Calculated properties

[DFT (PBE)] Pd3Ga (I4/mmm): net magnetization = 0.00 μB per atom
[DFT (PBE)] Li2CrAs2 (I-42d): net magnetization = 0.40 μB per atom
[DFT (PBE)] O4 Ti3 (I4̄3d, No. 220): net magnetization = 0.00 μB per atom
[r²SCAN+rVV10] Cs2 Cu1 O2 (Ibam, No. 72) (remark: the magnetic order is undecided): net magnetization = 0.20 μB per atom
[r2SCAN meta-GGA] Li1 Mn1 S2 (I4̄2d, No. 122): net magnetization = 1.00 μB per atom
[r²SCAN+U+rVV10] Mn1 O7 Sb1 Tb2 (Imma, No. 74) (remark: 4f moments left out): net magnetization = 0.00 μB per atom
[r2SCAN meta-GGA] Pt1 Ra3 Sn1 (Pnma, No. 62): net magnetization = 0.00 μB per atom
[r2SCAN meta-GGA] C4 Hf1 Mo1 Re1 Sc1 (P3m1, No. 156): net magnetization = 0.00 μB per atom
[r²SCAN+rVV10] Br1 Eu2 P1 (R3̄m, No. 166): net magnetization = 3.50 μB per atom
[HSE06 hybrid DFT] Ba2 O6 Pr1 Ta1 (C2/m, No. 12) (remark: 4f moments left out): net magnetization = 0.00 μB per atom
[r²SCAN+rVV10] Cl1 N15 O49 Zn8 (R3, No. 146): net magnetization = 0.00 μB per atom
[r2SCAN meta-GGA] TlYO3 (R-3): net magnetization = 0.00 μB per atom
[HSEsol] Be1 Cu1 P1 (F4̄3m, No. 216): net magnetization = 0.00 μB per atom
[DFT (PBE)] HfNi4B4 (P42/nmc): net magnetization = 0.00 μB per atom
[r²SCAN+rVV10] Ge1 Te1 Th1 (Pnma, No. 62): net magnetization = 0.00 μB per atom
[r²SCAN+rVV10] ClO₂F (chloryl fluoride) (Cm, No. 8): net magnetization = 0.00 μB per atom